First-principles data

formula	case	method	remark	result
bare θ-TaN(0001), ending in Ta	surface Ta atom (bonded to 3 N, and to 2 O of the adsorbate; level with the adsorbate-free surface's top heavy atom) beside reacted hexafluoroacetylacetone (enol) (split into C5HF6O2 (on Ta) and H (on Ta)), 1.12 nm⁻² coverage	r²SCAN ΔSCF on r²SCAN+rVV10 geometries	its lab check passed, but had no case like this; the surface is metastable, as it has a lower form; its calibration, in a metal, may not carry over; other products may be lower	core-level Ta 4f7/2 binding energy (from the Fermi level, calibrated to one measured line) 23.33 eV
clean Ta(110) surface	surface Ta atom (bonded to H and 10 Ta, and to C and O of the adsorbate; 0.1 Å above the adsorbate-free surface's top heavy atom) beside reacted AlMe2(OiPr) (split into C5H12AlO (on Ta) and H (on Ta)), 0.81 nm⁻² coverage	PBEsol ΔSCF on r²SCAN+rVV10 geometries	its lab check passed, but had no case like this; other products may be lower	core-level Ta 4f7/2 binding energy (from the Fermi level, calibrated to one measured line) 22.30 eV; core-level Ta 4f7/2 binding-energy shift (relative to the substrate's own line) 0.74 eV